First-principles data

With LDA, we obtain for Sn₄S₂TeSe (Pm) an electron effective mass of 0.35 electron masses. Calculations on ScGaN₂ (P3m1) with PW91 yield an electron effective mass of 0.25 electron masses. Calculations on BaPbTi₂O₆ (Amm2) (-1.5% (001) biaxial strain) with PBE yield an electron effective mass of 0.83 electron masses. With PBEsol, we obtain for Ba₂InTaO₆ (P4/mmm) (-1% (110) biaxial strain) (remark: doubtful) an electron effective mass of 0.44 electron masses. Calculations on Os2Si3 (P-4c2) with PBEsol yield an electron effective mass of 0.32 electron masses. Calculations on LaBi₂O₄Cl (P4/mmm) with PBE+U yield an electron effective mass of 0.29 electron masses. With rev-vdW-DF2, we obtain for BrF₃ (Cmc2₁) (ε = +3% along [001], all other strain components zero) an electron effective mass of 1.47 electron masses. Calculations on Cs3CdBr5 (I4/mcm) with LDA yield an electron effective mass of 0.40 electron masses. With GLLB-SC, we obtain for Li₂W₂O₇ (P1̄) (-1% (001) biaxial strain) (remark: doubtful) an electron effective mass of 3.90 electron masses. Calculations on GaScO₃ (R3m) (in the GaAlO₃ lattice) with RPBE yield an electron effective mass of 0.69 electron masses. With PBE+D3, we obtain for NaLaSn₂O₆ (P4/mmm) an electron effective mass of 0.18 electron masses. With revPBE+D3(BJ), we obtain for MgGeO₃ (C2/m) an electron effective mass of 0.36 electron masses. With LDA, we obtain for CaMnO₂ (C2/m) (remark: doubtful) an electron effective mass of 1.03 electron masses. With PBEsol, we obtain for In2Al5AsSb4P2 (Cm) (+1% uniaxial strain along [100]) an electron effective mass of 0.09 electron masses. Calculations on Ga8Te3Se3S2 (Pm) (+4.5% shear strain between [100] and [010]) with PBE+D3(BJ) yield an electron effective mass of 0.14 electron masses. Calculations on scheelite-type AgReO₄ with PBEsol yield an electron effective mass of 0.88 electron masses.